Calculated properties

the manganese iron carbide MnFe₂C (P2₁/c) was studied in DFT (PBEsol), where its N(E) within ~0.4 eV of EF equals 1.319 states/eV per atom, its spin polarisation near the Fermi level equals -4.40 % and its highest spin magnetic moment among all atomic sites equals 0.456 Bohr magnetons.

Within r2SCAN meta-GGA, MnAu2Ga (Fm-3m) is found to have a N(E) within ~0.4 eV of EF of 0.347 states/eV per atom, a spin polarisation near the Fermi level of -21.17 % and a highest spin magnetic moment among all atomic sites of 4.260 Bohr magnetons.

Within HSE03, Pd₆MgIn intermetallic (Cmmm) is found to have a calculated band gap Eg of 0.00 eV.

CoCu intermetallic (Pmma) was studied in r2SCAN meta-GGA, where its volume per atom equals 11.3 Å³/atom.